DFT results

r2SCAN+rVV10 predicts that a full inhibitor layer of acetic acid (bound by AcOH + NH2* → C2H3O2* + NH3) on NH₂/NH-terminated amorphous Si₃N₄ (4.3 NH₂/nm², 4.3 NH/nm²) (lateral cell area 1.16 nm², 4.3 molecules per square nanometre) (remark: one patch of a glass that a learned potential made; the slab has a lower form) has a mean oxygen-silicon bond length to the surface of 1.67 Å, a mean charge of a molecule's largest adsorbed fragment from Bader analysis of -0.86 e and a change in the cell's dipole moment from the uninhibited surface (positive if its positive end points outward) of -0.48 e Å.